First-principles data

## otherwise H-covered 4H-SiC(000-1), reaction H2(g) + Cl* → H* + HCl(g) (exchange with a surface group; the two bonds swap partners) at a surface C atom, a neighbouring C bears H, 0.98 nm² cell
transition-state theory on r2SCAN+rVV10 results
remark: not checked against measurements
log10 of the gas-surface reaction rate in s⁻¹ per free site at a reactant gas pressure of 1 Torr and 1100 °C: -4.1
log10 of the gas-surface reaction rate in s⁻¹ per free site at a reactant gas pressure of 1 Torr and 1350 °C: -2.5
log10 of the gas-surface reaction rate in s⁻¹ per free site at a reactant gas pressure of 1 Torr and 1600 °C: -1.3

## SiO2(101) surface (α-cristobalite) bearing 4.9 OH/nm² as single silanols, reaction O-H* + SiCl4 → O-SiCl3* + HCl (first ligand exchange), 1.63 nm² supercell
transition-state theory on rev-vdW-DF2//r2SCAN+rVV10 results
remark: r2SCAN+rVV10 missed its lab check on barriers
log10 of the gas-surface reaction rate in s⁻¹ per free site at a reactant gas pressure of 1 Torr and 100 °C: -6.9
log10 of the gas-surface reaction rate in s⁻¹ per free site at a reactant gas pressure of 1 Torr and 200 °C: -5.3
log10 of the gas-surface reaction rate in s⁻¹ per free site at a reactant gas pressure of 1 Torr and 300 °C: -4.2
log10 of the gas-surface reaction rate in s⁻¹ per free site at a reactant gas pressure of 1 Torr and 400 °C: -3.5
log10 of the rate constant in s⁻¹ from the adsorbed state at 100 °C: 0.0
log10 of the rate constant in s⁻¹ from the adsorbed state at 200 °C: 2.4

## clean Ge(001)-2×1, strained by −3.0% in its plane, reaction Si2H6(g) → Si2H5* + H* (dissociative adsorption) at the two atoms of one dimer (bare Ge and bare Ge), 2.41 nm² cell
transition-state theory on HSE06-D3(BJ)//r2SCAN+rVV10 results
remark: r2SCAN+rVV10 missed its lab check on barriers
log10 of the gas-surface reaction rate in s⁻¹ per free site at a reactant gas pressure of 1 Torr and 300 °C: 2.5
log10 of the gas-surface reaction rate in s⁻¹ per free site at a reactant gas pressure of 1 Torr and 400 °C: 2.4
log10 of the gas-surface reaction rate in s⁻¹ per free site at a reactant gas pressure of 1 Torr and 500 °C: 2.3
log10 of the rate constant in s⁻¹ from the adsorbed state at 300 °C: 7.3
log10 of the rate constant in s⁻¹ from the adsorbed state at 400 °C: 8.1
log10 of the rate constant in s⁻¹ from the adsorbed state at 500 °C: 8.7

## H-terminated Si(111), reaction AsH3(g) + H* → AsH2* + H2(g) (exchange with a surface group; the two bonds swap partners) at a surface Si atom, cell area 1.15 nm²
transition-state theory on r2SCAN+rVV10 results
remark: not checked against measurements
log10 of the pseudo-first-order rate constant (s⁻¹) for reaction of a free site with the gas at 1 Torr and 400 °C: -10.4
log10 of the pseudo-first-order rate constant (s⁻¹) for reaction of a free site with the gas at 1 Torr and 600 °C: -7.2
log10 of the pseudo-first-order rate constant (s⁻¹) for reaction of a free site with the gas at 1 Torr and 800 °C: -5.2
log10 of the pseudo-first-order rate constant (s⁻¹) for reaction of a free site with the gas at 1 Torr and 1000 °C: -3.7

## a-Si3N4 surface model with 4.3 NH2 sites and 4.3 NH sites per nm², etch step (*N)2(*NH)Si(NH2) + HF(g) → (*N)2(*NH)SiF + NH3(g) (HF replacing NH2), initial d(Si-N) = 1.71, 1.71, 1.81, 1.85 Å at the reacting Si, 1.71 Å bond broken, cell area 1.16 nm²
transition-state theory on r2SCAN+rVV10 results
remark: this method missed its lab check on barriers; its edge-sharing tetrahedra may be unusually reactive; one patch of a glass that a learned potential made; one site of one small amorphous model; other bonds change too; the surface is metastable, as it has a lower form
log₁₀[r(1 Torr, 250 °C)/s⁻¹] for reaction from the gas phase (r per free site): 0.1
log₁₀[r(1 Torr, 600 °C)/s⁻¹] for reaction from the gas phase (r per free site): 0.9

## otherwise H-covered Si(110), reaction AsH3(g) → AsH2* + H* (dissociative adsorption; AsH2 goes to the Si atom and H to the Ge atom) at two bonded surface atoms (bare Si and bare Ge), 1.25 nm² cell
transition-state theory on HSE06-D3(BJ)//r2SCAN+rVV10 results
remark: r2SCAN+rVV10 missed its lab check on barriers
log10 of the gas-surface reaction rate in s⁻¹ per free site at a reactant gas pressure of 1 Torr and 600 °C: 4.2
log10 of the gas-surface reaction rate in s⁻¹ per free site at a reactant gas pressure of 1 Torr and 800 °C: 4.0
log10 of the gas-surface reaction rate in s⁻¹ per free site at a reactant gas pressure of 1 Torr and 1000 °C: 3.8
log10 of the rate constant in s⁻¹ from the adsorbed state at 400 °C: 8.5
log10 of the rate constant in s⁻¹ from the adsorbed state at 600 °C: 9.5
log10 of the rate constant in s⁻¹ from the adsorbed state at 800 °C: 10.1

## surface-fluorinated wurtzite ZnO(10-10), θ(F) = 11.9 nm⁻², ligand transfer F* + HCl → Cl* + HF, which hands Cl to a top Zn atom (originally bonded to 4 F and 1 O), 1.34 nm² supercell
transition-state theory on ωB97M-V//r2SCAN+rVV10 results
remark: r2SCAN+rVV10 missed its lab check on barriers; the surface is metastable, as it has a lower form
log10 of the rate of passing over the activation barrier in s⁻¹ per available site, gas reactant at 1 Torr, 150 °C: 4.4
log10 of the rate of passing over the activation barrier in s⁻¹ per available site, gas reactant at 1 Torr, 250 °C: 4.0
log10 of the rate of passing over the activation barrier in s⁻¹ per available site, gas reactant at 1 Torr, 350 °C: 3.8
log10 of the rate constant (s⁻¹) from the adsorbed state at 150 °C: 10.5
log10 of the rate constant (s⁻¹) from the adsorbed state at 250 °C: 10.8
log10 of the rate constant (s⁻¹) from the adsorbed state at 350 °C: 11.0